rev-vdW-DF2 predicts that the reaction AlH(CH3)2* → AlH(CH3)* + CH3* on Al-terminated Al3Ti(110) precovered with 6.4 I per nm² (1.4 nm² cell) (remark: the layer has a lower arrangement that the search missed; the surface itself rearranges; counts from the reactant's rearranged layer) has an Al-C bond length in the transition state (breaking bond) of 2.17 Å, an absolute value of the transition-state imaginary frequency, frozen slab of 90 1/cm, a q_Bader(ads) at the TS of -0.11 e and a ΔZPE‡ (forward) of -0.01 eV.